Calculated properties

According to r²SCAN with spin–orbit coupling, holes in La3Au3Bi4 [I-43d] (remark: The undoped crystal's own electrons and holes change the coefficient by 10 μV/K or more up to 10¹⁸ per cm³ at 300 K, up to 10²⁰ at 600 K and up to 10²⁰ at 900 K, and the second set's often at heavier doping and lower temperature too. Those values, of which some even have their sign reversed, hang on the gap, and on giving electrons and holes the same relaxation time. r2SCAN usually makes a gap too narrow. HSE06 gives these bands a gap of 0.49 eV) has a Seebeck coefficient at 900 K and a carrier concentration of 1e+18 cm⁻³ of -183 uV/K, a Seebeck coefficient at 900 K and a carrier concentration of 1e+19 cm⁻³ of -155 uV/K, a Seebeck coefficient at 900 K and a carrier concentration of 1e+20 cm⁻³ of 134 uV/K and a Seebeck coefficient at 900 K and a carrier concentration of 1e+21 cm⁻³ of 142 uV/K. According to r²SCAN with spin–orbit coupling, electrons in MgTa2O6 [P42/mnm] has a Seebeck coefficient at 900 K and a carrier concentration of 1e+18 cm⁻³ of -765 uV/K, a Seebeck coefficient at 900 K and a carrier concentration of 1e+19 cm⁻³ of -566 uV/K, a Seebeck coefficient at 900 K and a carrier concentration of 1e+20 cm⁻³ of -368 uV/K and a Seebeck coefficient at 900 K and a carrier concentration of 1e+21 cm⁻³ of -168 uV/K. According to r²SCAN with spin–orbit coupling, holes in perovskite KMgF3 [Pm-3m] has a Seebeck coefficient at 900 K and a carrier concentration of 1e+18 cm⁻³ of 909 uV/K, a Seebeck coefficient at 900 K and a carrier concentration of 1e+19 cm⁻³ of 710 uV/K, a Seebeck coefficient at 900 K and a carrier concentration of 1e+20 cm⁻³ of 512 uV/K and a Seebeck coefficient at 900 K and a carrier concentration of 1e+21 cm⁻³ of 314 uV/K. According to r²SCAN with spin–orbit coupling, electrons in HfZr₂Se₆ [P3̄m1, #164] (remark: The undoped crystal's own electrons and holes change the coefficient by 10 μV/K or more up to 10¹⁹ per cm³ at 600 K and up to 10¹⁹ at 900 K, and the second set's often at heavier doping and lower temperature too. Those values hang on the gap, and on giving electrons and holes the same relaxation time. r2SCAN usually makes a gap too narrow. HSE06 gives these bands a gap of 0.82 eV) has a Seebeck coefficient at 900 K and a carrier concentration of 1e+18 cm⁻³ of -21 uV/K, a Seebeck coefficient at 900 K and a carrier concentration of 1e+19 cm⁻³ of -211 uV/K, a Seebeck coefficient at 900 K and a carrier concentration of 1e+20 cm⁻³ of -319 uV/K and a Seebeck coefficient at 900 K and a carrier concentration of 1e+21 cm⁻³ of -150 uV/K. According to HSE06 with spin–orbit coupling, holes in Y₂SnF₈ [C2/m, #12] has a Seebeck coefficient at 900 K and a carrier concentration of 1e+18 cm⁻³ of 753 uV/K, a Seebeck coefficient at 900 K and a carrier concentration of 1e+19 cm⁻³ of 555 uV/K, a Seebeck coefficient at 900 K and a carrier concentration of 1e+20 cm⁻³ of 356 uV/K and a Seebeck coefficient at 900 K and a carrier concentration of 1e+21 cm⁻³ of 159 uV/K. According to r²SCAN with spin–orbit coupling, holes in BaAg₂Hg₂O₄ [P4/nbm, #125] has a Seebeck coefficient at 900 K and a carrier concentration of 1e+18 cm⁻³ of 718 uV/K, a Seebeck coefficient at 900 K and a carrier concentration of 1e+19 cm⁻³ of 521 uV/K, a Seebeck coefficient at 900 K and a carrier concentration of 1e+20 cm⁻³ of 326 uV/K and a Seebeck coefficient at 900 K and a carrier concentration of 1e+21 cm⁻³ of 149 uV/K. At the HSE06 with spin–orbit coupling level, holes in Cs₂HgO₂ [I4/mmm, #139] shows a Seebeck coefficient at 900 K and a carrier concentration of 1e+18 cm⁻³ of 823 uV/K, a Seebeck coefficient at 900 K and a carrier concentration of 1e+19 cm⁻³ of 624 uV/K, a Seebeck coefficient at 900 K and a carrier concentration of 1e+20 cm⁻³ of 426 uV/K and a Seebeck coefficient at 900 K and a carrier concentration of 1e+21 cm⁻³ of 230 uV/K. According to HSE06 with spin–orbit coupling, holes in Ag3SbSe2S2 [C2] has a Seebeck coefficient at 900 K and a carrier concentration of 1e+18 cm⁻³ of 675 uV/K, a Seebeck coefficient at 900 K and a carrier concentration of 1e+19 cm⁻³ of 494 uV/K, a Seebeck coefficient at 900 K and a carrier concentration of 1e+20 cm⁻³ of 306 uV/K and a Seebeck coefficient at 900 K and a carrier concentration of 1e+21 cm⁻³ of 153 uV/K. At the r²SCAN with spin–orbit coupling level, electrons in Ag₂GeF₆ [P2₁/c, #14] shows a Seebeck coefficient at 900 K and a carrier concentration of 1e+18 cm⁻³ of -555 uV/K, a Seebeck coefficient at 900 K and a carrier concentration of 1e+19 cm⁻³ of -358 uV/K and a Seebeck coefficient at 900 K and a carrier concentration of 1e+20 cm⁻³ of -172 uV/K. According to r²SCAN with spin–orbit coupling, holes in Ca3GeO [Pnma] (remark: The undoped crystal's own electrons and holes change the coefficient by 10 μV/K or more up to 10¹⁸ per cm³ at 600 K and up to 10¹⁹ at 900 K, and the second set's often at heavier doping and lower temperature too. Those values hang on the gap, and on giving electrons and holes the same relaxation time. r2SCAN usually makes a gap too narrow. HSE06 gives these bands a gap of 0.65 eV) has a Seebeck coefficient at 900 K and a carrier concentration of 1e+18 cm⁻³ of 86 uV/K, a Seebeck coefficient at 900 K and a carrier concentration of 1e+19 cm⁻³ of 287 uV/K, a Seebeck coefficient at 900 K and a carrier concentration of 1e+20 cm⁻³ of 185 uV/K and a Seebeck coefficient at 900 K and a carrier concentration of 1e+21 cm⁻³ of 75 uV/K. At the r²SCAN with spin–orbit coupling level, electrons in Sr₄Al₆CrO₁₆ [I4̄m2, #119] (remark: The electrons are so heavy that they may hop rather than move in bands, which the calculation assumes) shows a Seebeck coefficient at 900 K and a carrier concentration of 1e+18 cm⁻³ of -741 uV/K, a Seebeck coefficient at 900 K and a carrier concentration of 1e+19 cm⁻³ of -542 uV/K, a Seebeck coefficient at 900 K and a carrier concentration of 1e+20 cm⁻³ of -343 uV/K and a Seebeck coefficient at 900 K and a carrier concentration of 1e+21 cm⁻³ of -134 uV/K. According to HSE06 with spin–orbit coupling, electrons in ordered Mg₀.₅Zn₀.₅Te [Pmn2₁, #31] has a Seebeck coefficient at 900 K and a carrier concentration of 1e+18 cm⁻³ of -526 uV/K, a Seebeck coefficient at 900 K and a carrier concentration of 1e+19 cm⁻³ of -338 uV/K, a Seebeck coefficient at 900 K and a carrier concentration of 1e+20 cm⁻³ of -190 uV/K and a Seebeck coefficient at 900 K and a carrier concentration of 1e+21 cm⁻³ of -101 uV/K.